compound & method & remark & result \\
\hline
the gas-phase ligand exchange MoH2Cl3 + SiH4 → MoH3Cl2 + SiH3Cl & PW6B95-D3(BJ) on a saddle from the learned potential OrbMol-v2 & not checked against measurements; DFT didn't confirm this saddle & ΔE$_{el}$(TS) vs. isolated reactants for the S = 1/2 path 46.0 kJ/mol \\
gas-phase conversion of MoH$_2$Cl$_3$ to MoH$_3$Cl$_2$ via protonolysis by H$_2$ with release of HCl & ωB97M-V on a saddle from the learned potential OrbMol-v2 & not checked against measurements; DFT didn't confirm this saddle & ΔE$_{el}$(TS) vs. isolated reactants for the S = 1/2 path 103.1 kJ/mol \\
the gas-phase insertion Ru(CH3)Cp(CO)2 + SiCl2 → Ru(SiCl2CH3)Cp(CO)2 & r2SCAN-D4 on a saddle from the learned potential OrbMol-v2 & not checked against measurements; DFT didn't confirm this saddle & electronic energy of the singlet transition state relative to the separated reactants 66.2 kJ/mol \\
bimolecular oxidative-addition reaction between Mo(CO)5(g) and GeH4(g) producing MoH(GeH3)(CO)5(g) & PBE0-D3(BJ) on a saddle from the learned potential OrbMol-v2 & not checked against measurements; DFT didn't confirm this saddle & saddle-point electronic energy relative to the reactant asymptote on the singlet PES (step 2 of 2) 186.1 kJ/mol \\
gas-phase protolysis TiCpCl3 + N2H4 → Ti(NH2NH)CpCl2 + HCl & PBE0-D3(BJ) on a saddle from the learned potential OrbMol-v2 & not checked against measurements; DFT didn't confirm this saddle & saddle-point electronic energy relative to the reactant asymptote on the singlet PES (step 2 of 2) -16.2 kJ/mol \\